{"compound": "regular Si-Si bond with added 2 F near the interface of SiO2 on Si0.5Ge0.5(001) strained to Si", "system": "d_int = 1.6 Å (in Si0.5Ge0.5, from interface #1)", "method": "DFT-HSE06", "remark": "one site in one model", "net spin moment (charge state +2) [μB]": 0.00}
{"compound": "amorphous indium gallium zinc oxide with an atomic ratio of In:Ga:Zn = 1:3:2", "system": "Ga atom (bonded to 4 O and 1 H; to 4 O without the defect; 1.79 Å from the defect) at an O vacancy holding two H (charge 0; as two H on metals; the missing O was bonded to 1 Ga and 3 Zn; nearest metals Zn at 1.7 Å, Zn at 2.0 Å, Ga at 2.3 Å, Zn at 2.9 Å and Ga at 3.2 Å)", "method": "HSE06 on r²SCAN geometries", "remark": "such values missed their lab check; a learned potential made the glass", "quadrupole coupling C_Q of ⁷¹Ga [MHz]": -21.6}
{"compound": "amorphous GaF3", "system": "reaction Ga(C2H5)* + F* + C2H6(g) → Ga(C2H5)2* + HF(g) at a top Ga atom (originally bonded to 5 F), 1.39 nm² cell", "method": "HSE06-D3(BJ)//r²SCAN+rVV10", "remark": "not checked against measurements; a state may be metastable; one site of one small amorphous model", "reaction energy of the ligand's uptake [eV]": 1.80}
{"compound": "baddeleyite (O2Zr)", "system": "Hf–Ti complex (Hf_Zr–Ti_Zr), charge -2, spin 1, about C1 symmetry, nucleus: Ti with 7 O at 2.15 to 2.34 Å, part of the defect and with the most spin", "method": "DFT-HSE06", "remark": "transition-metal guests' couplings missed their lab check; much of the isotropic part may be the PAW potential's error; the orbital term is left out, and may be large", "principal ⁴⁷Ti hyperfine value (smallest in size) [MHz]": 34.0, "principal ⁴⁷Ti hyperfine value (middle in size) [MHz]": 40.3, "principal ⁴⁷Ti hyperfine value (largest in size) [MHz]": 45.0, "core-polarization part of the isotropic ⁴⁷Ti hyperfine coupling [MHz]": 49.0}
{"compound": "Sc(Me-amd)3 adsorbed on Al/Sc-terminated Al3Sc(111) precovered with 2.0 Me-amd per nm²", "system": "2.03 nm² cell, Me-amd: N,N'-dimethylacetamidinate", "method": "optB88-vdW//rev-vdW-DF2", "remark": "the same calculation in rev-vdW-DF2 missed its lab check on clean surfaces; it binds differently on the clean surface", "change in adsorption energy from the clean surface (positive if weaker) [eV]": 1.68}
{"compound": "Re(0001) (clean surface)", "system": "ordered monolayer of the amine C18H39N (R-NH2 → RNH2*, R = octadecyl), coverage 4.36 molecules nm⁻², 2 per surface cell", "method": "optB88-vdW on rev-vdW-DF2 geometries", "remark": "not checked against measurements; noisy by about 0.05 eV", "work function of the uncoated surface [eV]": 5.26}
{"compound": "one additional F atom incorporated in an amorphous W2C matrix", "system": "averaged over supercells, no ZPE correction", "method": "RPBE on rescaled r²SCAN geometries", "remark": "not checked against measurements; the glass itself settled at a site, which makes this unsure; a most stable site has a host atom moved to another place, and a lower one may have been missed; the search's rougher settings may have chosen the wrong site or path; a learned potential made the glass", "solution energy at the most stable site (per atom, from F2 gas) [eV]": -1.43}
{"compound": "I loss from SiH2I2* to give SiH2I* and I* on the Si-terminated (10-12) facet of TaSi2 already carrying 11.8 Si adatoms per nm²", "system": "slab cell with a surface area of 1.53 nm²", "method": "rev-vdW-DF2", "Si-I distance in the transition state (breaking bond) [Å]": 2.63, "magnitude of the transition state's imaginary frequency (rigid slab) [cm-1]": 41, "net Bader charge on the adsorbate in the transition state [e]": -0.23, "zero-point correction to the forward barrier [eV]": -0.02}
{"compound": "amorphous-phase Si2N2O", "system": "reaction Si-O + H2S → Si-SH + H-O of one molecule with one Si-O bond, at one Si–O–Si linkage of 122°, 1.63 Å breaking bond selected for a low-energy saddle point, target Si bonded to 3 O and 1 N, leaving O to 2 Si", "method": "r²SCAN+rVV10", "remark": "not checked against measurements; a learned potential made the glass", "energy of the molecule beside the bond before it reacts (relative to the free gas and the empty glass) [eV]": 0.03}
{"compound": "hydroxylated monoclinic HfO2(-111), with 2.3 terminal OH and 2.3 bridging OH per nm²", "system": "band of the O-H stretch of OH bonded to Hf (one mode per cell) at the reacting site before the step O-H* + SiH3(NSi2H6) → O-SiH3* + disilazane, 1.3 nm² cell", "method": "DFT-PBEsol", "remark": "not checked against measurements", "infrared intensity (per cell, field normal to the surface) [km/mol]": 10}
{"compound": "NTi", "space_group": "Fm-3m, No. 225", "system": "(100) cleavage through a layer of substitutional S on N sites, 1 S per 4 primitive 2D cells (2.79 nm⁻²), neutral cell, cleavage plane between layers 2.12 Å apart, both faces expose Ti and N", "method": "RPBE on rescaled r²SCAN geometries", "remark": "not checked against measurements", "change in the relaxed work of separation per S atom (its segregation energy from the crystal to the new surface, negative if it embrittles) [eV]": -3.33, "relative change in the relaxed work of separation (from the pure crystal's) [%]": -71.6, "relaxed work of separation (both faces together) [J/m²]": 0.581}
{"compound": "(0001) surface of β-Si3N4 bearing 6.0 NH2 and 6.0 NH per square nanometer", "system": "band of the antisymmetric Si-C stretch of CH3 bonded to Si (mixed with the rock of CH3 bonded to Si; the lower in wavenumber of 2 such; one mode per cell) at the reacting site after the step N-H* + SiMe3(NMe2) → N-SiMe2(NMe2)* + CH4, 1.5 nm² per periodic cell", "method": "DFT-PBEsol", "remark": "not checked against measurements; the product may have lower forms; rough, from few k-points", "infrared intensity (per cell, summed over both in-plane directions) [km/mol]": 48}